Simulation summary

- the second intermediate in the aqueous cleavage of the W-O bond of WO2(OH)-OWO2OH (a cluster model of WO3) by HF, 6 further explicit waters, etchant at 1 mol/L, a path on which the metal first binds the new group; at this point: with the bond whole and a new group other than water on the metal: B3LYP-D4/C-PCM W-O distance (bond to the leaving group) 2.282 Å, W-F distance (new bond) 1.941 Å, angle between the new bond and the bond to the leaving group 75 degrees